DFT results

Compound	Space group	Method	Bulk modulus [GPa]
Ta2NbSiC4	P3m1	PET-MAD-S 1.6 (machine-learned potential)	211
cubic ordered Cs₀.₇₅K₀.₂₅Au	No. 229	PBEsol	16